Calculated properties

| formula | space group | system | theory | remark | net magnetization [Bohr magnetons per atom] |
|---|---|---|---|---|---|
| LaFe | No. 63 | - | r2SCAN | - | 0.79 |
| Nb2MnSe4 | No. 12 | spins antiparallel between neighbouring (110) planes | HLE17 | - | 0.00 |
| MnFe2MgN | No. 123 | (001) plane strained biaxially by +2%, remaining dimensions unchanged | sX-LDA | - | 2.12 |
| PtCoNi6 | No. 25 | - | PBEsol | - | 0.74 |
| NiO | No. 225 | spins antiparallel between neighbouring (001) planes | r2SCAN | - | 0.00 |
| Fe3Cu2 | No. 166 | - | PBEsol | not the ground state | 0.69 |
| TaCo4Au | No. 216 | ferromagnetic | HSEsol | doubtful | 1.06 |
| Eu2STe | No. 123 | - | r2SCAN | - | 3.50 |
| ε-Co3N | - | biaxially strained by -1.5% in the (11-20) plane | vdW-DF2 | - | 0.49 |
| MnWCr4 | No. 51 | - | PBEsol | - | 0.45 |
| GdAu2Mg | No. 225 | at the lattice parameters of GdAu2Li | HSE06 | - | 1.88 |
| RhCo2Cu2Al | Imm2 | - | LDA | - | 0.44 |
| Cr2Fe | No. 164 | - | PBEsol | - | 0.72 |
| Pr2O3 | P-3m1 | -3.6% biaxial strain in the (11-20) plane | PBEsol | - | 0.80 |
| Ba3FeSn2O9 | No. 164 | - | LDA (VWN) | - | 0.27 |
| Co2OS | No. 59 | at the lattice parameters of Mg2OS | HSE06 | - | 1.00 |
| MoIr3Co2 | No. 187 | at the lattice parameters of MoCu3Co2 | PBEsol+SOC | - | 0.54 |
| AmCl3 | No. 176 | - | LDA+U | - | 1.50 |
| Co4Pd3Ni3 | P3m1 | -1% uniaxial strain along [11-20] | PBEsol | - | 0.98 |
| Mn2Rh3Sb | No. 164 | biaxially strained by -1.5% in the (0001) plane | AM05 | - | 1.54 |
| VHf3S4Te4 | No. 156 | +1.2% [11-20]/[0001] shear strain | mBEEF | - | 0.10 |
| Fe2Ru9Pd | No. 123 | - | rMS-RPBEl | - | 0.16 |
| KUF6 | No. 148 | - | BLYP+U | - | 0.12 |
| C4H10Br2CuN10 | P-1 | - | r2SCAN | - | 0.04 |